Task: estimate the DFT (r2SCAN) result for RuPt2Al4 [R-3m, rhombohedral].
Answer: lowest zone-centre optic mode frequency (negative when imaginary) 96.07 cm-1

Task: estimate the DFT (r2SCAN) result for half-Heusler ZrPtSn (+1.5% uniaxial strain along [001]).
Answer: lowest zone-centre optic mode frequency (negative when imaginary) 162.1 cm-1